Simulation summary

| Crystal | Symmetry | Functional | Sizes of spin moments (with spin-orbit coupling, Pu) [μB] | Net spin moment (with spin-orbit coupling) [μB per formula unit] |
|---|---|---|---|---|
| Pu2H2TeSe | P-3m1, #164 | r2SCAN meta-GGA | 4.17 | 9.68 |